First-principles data

Re2MoS5Te (Cm, No. 8); HSE06+D3(BJ) (remark: doubtful: the cell and its end members may not have kept one structure); energy of mixing ΔE_mix (reference states: Mo3S5Te and Re3S5Te, both in space group Cm) -1.520 meV per atom